Computed values

hydroxylated monoclinic HfO2(-111), with 2.3 terminal OH and 2.3 bridging OH per nm², surface Hf atom (bonded to 6 O, and to N of the adsorbate; 1.8 Å below the adsorbate-free surface's top heavy atom; one of 2 alike) beside the adsorbed product of the step O-Zr(NMe2)3* + H2O → O-Zr(NMe2)2(OH)* + HNMe2 (earlier: Zr(NMe2)4 binds at O-H and loses NMe2 as HNMe2), coverage 0.76 per nm² by PBEsol ΔSCF on r²SCAN+rVV10 geometries (remark: its lab check passed, but had no case like this; the product may have lower forms; less sure for a transition metal in a compound) → binding energy offset of the hafnium 4f7/2 photoemission peak from the substrate's own peak -0.01 eV